First-principles data

At the DD-RSH-CAM level, a vanadium-for-aluminum substitution in ordered AlSb0.5As0.5 (P-4m2) (alloy with an ordered atomic arrangement) (remark: this method missed its lab check) shows a most positive stable charge of 0.00 e and a lower end of the stable charge-state range of -1 e.

According to r²SCAN with HSE06 band edges, an yttrium-for-silicon substitution (YSi) in Si2CN4 (Aea2) (remark: this method missed its lab check) has a most positive stable charge of 3 e and a lower end of the stable charge-state range of -1 e.

At the HSE06 level, vanadium (V, which isn't a vacancy) on Ti's site in tetragonal PbTiO3 (P4mm) (remark: this method missed its lab check) shows a most positive stable charge of 1 e and a lower end of the stable charge-state range of -1 e.

At the HSE06 level, the carbon interstitial (C_i) in zinc-blende ZnS (remark: a lower state may be missing; this method missed its lab check) shows a most positive stable charge of 3 e and a lower end of the stable charge-state range of -2 e.

According to r²SCAN with HSE06 band edges, an yttrium-for-tellurium substitution (YTe) in alpha-TeO2 (P4_12_12) (remark: a further charge may be stable; this method missed its lab check) has a most positive stable charge of 2 e and a lower end of the stable charge-state range of -1 e.

At the HSE06 level, hydrogen ad-atom on a free-standing BiOCl sheet one layer thick (remark: a further charge may be stable) shows a stable charge state, max. of 0.00 e and a lowest accessible stable charge state q of -1 e.

According to HSE06, a carbon-for-phosphorus substitution (CP) in ordered Ga0.25Al0.75P (P-43m) (alloy with an ordered atomic arrangement) (remark: not checked against measurements) has a most positive stable charge of 0.00 e and a lower end of the stable charge-state range of -1 e.

According to DD-RSH-CAM, a manganese-for-silicon substitution (MnSi) in zircon-type HfSiO4 (remark: the carriers may be the host's own; a charge may not be stable; this method missed its lab check) has a most positive stable charge of 3 e.